First-principles data

When monoclinic Ti2V2Si3Pd (Pm) (+1% uniaxial strain along [001]) is calculated with PBE, the density of states within about 0.2 eV of the Fermi level is 0.756 states/eV per atom, the energy relative to the unstrained cell is 0.480 meV/atom and the uniaxial stress, positive in tension is 1.113 GPa.
We ran rVV10 on trigonal InHgB2C2 (P-3m1) (on the lattice of LiHgB2C2) and found that its density of states within about 0.2 eV of the Fermi level is 0.254 states/eV per atom.